Calculated properties

Task: estimate the r²SCAN result for BeLiAs (P4/nmm).
Answer: field gradient Vzz (Li) -0.012 ×10²¹ V/m², field gradient's asymmetry (Li) 0.00, quadrupole coupling size (Li) 0.012 MHz, highest NQR line (Li) 0.006 MHz, field gradient Vzz (Be) -0.06 ×10²¹ V/m² and field gradient's asymmetry (Be) 0.00

Task: estimate the r²SCAN result for Rh4SrAs2 (P4_2/mnm).
Answer: field gradient Vzz (As) -2.93 ×10²¹ V/m², field gradient's asymmetry (As) 0.17, quadrupole coupling size (As) 22.0 MHz and highest NQR line (As) 11.1 MHz

Q: What does r²SCAN give for In3AgCa3Si2 (P-62m)?
A: The field gradient Vzz (Ca) is -0.71 ×10²¹ V/m², the field gradient's asymmetry (Ca) is 0.50, the quadrupole coupling size (Ca) is 0.700 MHz, the highest NQR line (Ca) is 0.146 MHz, the field gradient Vzz (Ag) is -0.63 ×10²¹ V/m² and the field gradient's asymmetry (Ag) is 0.00.

Task: estimate the r²SCAN+U result for NaNp2F9 (Pnma).
Answer: field gradient Vzz (Na) 0.81 ×10²¹ V/m², field gradient's asymmetry (Na) 0.39, quadrupole coupling size (Na) 2.03 MHz and highest NQR line (Na) 1.04 MHz

Q: What does r²SCAN+rVV10 give for ZnNiCaBa (R3m)?
A: The field gradient Vzz (Zn) is 6.75 ×10²¹ V/m², the field gradient's asymmetry (Zn) is 0.00, the quadrupole coupling size (Zn) is 19.9 MHz and the highest NQR line (Zn) is 5.98 MHz.

Q: What does r²SCAN give for CaYCuS3 (Cmcm)?
A: The field gradient Vzz (Cu) is 1.25 ×10²¹ V/m², the field gradient's asymmetry (Cu) is 0.50, the quadrupole coupling size (Cu) is 6.63 MHz and the highest NQR line (Cu) is 3.46 MHz.

Q: What does r²SCAN give for Cu2La2Ca (P4/mbm)?
A: The field gradient Vzz (Ca) is 1.21 ×10²¹ V/m², the field gradient's asymmetry (Ca) is 0.00, the quadrupole coupling size (Ca) is 1.20 MHz, the highest NQR line (Ca) is 0.257 MHz, the field gradient Vzz (La) is -4.09 ×10²¹ V/m² and the field gradient's asymmetry (La) is 0.31.

Task: estimate the r²SCAN result for Ir3Fe (Pmmm).
Answer: field gradient Vzz (Fe) -0.64 ×10²¹ V/m² and field gradient's asymmetry (Fe) 0.10